Computed values

| crystal | space group | case | theory | remark | work function change relative to the clean surface [eV] |
|---|---|---|---|---|---|
| Rh | Fm-3m | Al impurity on the (111) surface, vicinal (332) face without reconstruction, 12.3 Å terraces separated by close-packed B ledges (triangular microfacets), one ledge-attached Al adatom per 8.0 Å of ledge | GGA-PBEsol | converged only to about 0.04 eV | -0.02 |